r2SCAN+rVV10 predicts that an F atom (bonded to Ga of the surface) of reacted HF (split into F (on Ga) and H (on N)) on clean GaN(10-10) slab (coverage 1.01 × 10¹⁴ cm⁻²) (remark: other products may be lower) has an adsorbate–surface F–Ga bond length of 1.77 Å and a height relative to the topmost heavy atom of the surface before adsorption of 1.8 Å.

RPBE at r2SCAN's lattice gives interstitial F in InGaZnO4 [P2/m] (Ga and Zn ordered in rows, charge -1, Cs symmetry) a F–Ga bond length at the defect of 2.007 Å.